First-principles data

Crystal	Symmetry	Functional	Ni-site bond length averaged over the 6 nearest neighbours [Å]
nickel titanium telluride (NiTi₂Te₄)	C2/m	r²SCAN	2.675